Calculations on orthorhombic In₃BNP₃ (Amm2, no. 38) with AM05 yield a calculated bandgap of 0.0 eV.